Simulation summary

hexagonal pentaniobium trisilicide, Bi_Si center, 1 out of 12; r2SCAN+SOC (remark: doubtful: the average over energy may be far from the value at the Fermi level itself, and can even change the other way); average DOS within approximately ±0.4 eV of the Fermi level: 0.552 states/eV per atom
La₅Sb₃Br (P6₃/mcm, no. 193), V_Br⁰ center, 36-atom supercell; DFT-r2SCAN; average DOS within approximately ±0.4 eV of the Fermi level: 0.797 states/eV per atom
Au5Ag4Zn4 (P-1), neutral Au interstitial, 26-atom cell; DFT-HSE06 (remark: doubtful: the cell, or its vacuum, may be too small for this result); average DOS within approximately ±0.4 eV of the Fermi level: 0.217 states/eV per atom
PdCoO₂ delafossite; DFT-PBEsol; average DOS within approximately ±0.4 eV of the Fermi level: 0.319 states/eV per atom
Ag2GaSnSe4 (I-4); DFT-HSE06; average DOS within approximately ±0.4 eV of the Fermi level: 0.298 states/eV per atom
TaMn₄Cr (Amm2, no. 38); DFT-PBEsol; average DOS within approximately ±0.4 eV of the Fermi level: 1.112 states/eV per atom; spin polarization around the Fermi energy: 35.05 %; maximum spin magnetic moment on a single atom: 2.332 μ_B; mixing enthalpy with respect to Cmmm TaCr₅ and Cmmm TaMn₅: -32.88 meV/atom
ordered Hf₀.₅Zr₀.₅N (P-6m2, no. 187); WC; average DOS within approximately ±0.4 eV of the Fermi level: 0.259 states/eV per atom
ordered HfPdCuIn₀.₅Ga₀.₅ (P-4m2, no. 115), Nᵢ⁰ center, 32-atom supercell; r2SCAN+D3(BJ)-ATM; average DOS within approximately ±0.4 eV of the Fermi level: 0.320 states/eV per atom
Ta₅Nb₇ (Cmmm, no. 65), V_Ta⁰ center (site 1 of 3), 24-atom supercell; r2SCAN-L; average DOS within approximately ±0.4 eV of the Fermi level: 1.367 states/eV per atom
WMo7 (P4/mmm); DFT-r2SCAN; average DOS within approximately ±0.4 eV of the Fermi level: 0.602 states/eV per atom
YbCo₂ (Fd-3m, no. 227); DFT-HSE06; average DOS within approximately ±0.4 eV of the Fermi level: 0.461 states/eV per atom; spin polarization around the Fermi energy: -59.28 %; maximum spin magnetic moment on a single atom: 1.812 μ_B
NbMo₃S₄Se₄ (P-6m2, no. 187), Cl_Se center (next to 3 Nb), 1 out of 16; rVV10; average DOS within approximately ±0.4 eV of the Fermi level: 0.197 states/eV per atom
CaY₂Ag₆ (P6/mmm, no. 191); vdW-DF-cx; average DOS within approximately ±0.4 eV of the Fermi level: 0.596 states/eV per atom
ScAg₃Al₂ (P6₃/mmc, no. 194); r2SCAN+SOC; average DOS within approximately ±0.4 eV of the Fermi level: 0.409 states/eV per atom
TiNbCo₄ (C2/m, no. 12); DFT-r2SCAN; average DOS within approximately ±0.4 eV of the Fermi level: 1.316 states/eV per atom
sodium zinc antimonide (NaZnSb) (P4/nmm, no. 129), (001) biaxial strain, ε∥ = -1.5%; DFT (LDA); average DOS within approximately ±0.4 eV of the Fermi level: 0.115 states/eV per atom
AlB2-type tantalum diboride, Au_Ta center, 1 out of 24; DFT-PBEsol; average DOS within approximately ±0.4 eV of the Fermi level: 0.301 states/eV per atom
Zr2S (P63/mmc), Sn substituting for Zr, 1 in 16; GFN1-xTB (tight binding); average DOS within approximately ±0.4 eV of the Fermi level: 4.004 states/eV per atom
CaAu₈Al₄ (C2/m, no. 12), Si_Al center, 1 out of 8; DFT-r2SCAN; average DOS within approximately ±0.4 eV of the Fermi level: 0.296 states/eV per atom
PtCu₃Al (R3m, no. 160), V_Pt⁰ center, 35-atom supercell; GAM; average DOS within approximately ±0.4 eV of the Fermi level: 0.394 states/eV per atom
SnPt₁₅Al₈ (Cm, no. 8); DFT-HSE06; average DOS within approximately ±0.4 eV of the Fermi level: 0.221 states/eV per atom
Co₆AlGe (P4/mmm, no. 123); DFT-PBEsol; average DOS within approximately ±0.4 eV of the Fermi level: 1.210 states/eV per atom; spin polarization around the Fermi energy: -64.03 %; maximum spin magnetic moment on a single atom: 1.635 μ_B
SrRuP₂O₈ (C2/m, no. 12); DFT-PBEsol; average DOS within approximately ±0.4 eV of the Fermi level: 0.237 states/eV per atom; spin polarization around the Fermi energy: -70.88 %; maximum spin magnetic moment on a single atom: 1.149 μ_B
Ba₂NiP (R3m, no. 160); N12; average DOS within approximately ±0.4 eV of the Fermi level: 0.643 states/eV per atom